First-principles data

When interstitial O near the interface of amorphous ZrO2 on amorphous Al2O3 (0.9 Å into the amorphous Al2O3 from interface 1, bonded to 2 Al + 1 Zr at charge +2, bonded to 3 Al at charge -2) is calculated with HSE (remark: one site in one model; a metastable level; the defect moves or rebonds away from this site; not converged with the cell's size; this method missed its lab check), the E_t − E_v (+2/+1), a-ZrO2 is 1.46 eV, the (+2/+1) charge transition level below the CBM of amorphous ZrO2 is 3.60 eV, the E_t − E_v (+2/+1), a-Al2O3 is 1.48 eV, the (+2/+1) charge transition level below the CBM of amorphous Al2O3 is 3.95 eV, the E_t − E_v (+1/0), a-ZrO2 is 0.98 eV and the (+1/0) charge transition level below the CBM of amorphous ZrO2 is 4.08 eV. When an O vacancy near the interface of amorphous ZrO2 on amorphous SiO2 (4.7 Å into the amorphous ZrO2 from interface 2, at a site bonded to 2 Zr) is calculated with TASK (remark: one site in one model; a metastable level in HSE06; the glass itself may hold the carrier; the same calculation in HSE06 missed its lab check), the E_t − E_v (+1/0), a-ZrO2 is 4.01 eV.